formula	space group	system	functional	work function [eV]
Ni4CdGa3Bi	P4/nmm	(001) surface, no spin	DFT (PBEsol)	3.94
TaPd3	Pmmn	(010) surface	DFT (r2SCAN)	4.78
Sc2NiRu	Fm-3m	(311) surface	DFT (r2SCAN)	3.36
Ta3GaGe4As	C2	(20-1) surface	DFT (r2SCAN)	4.34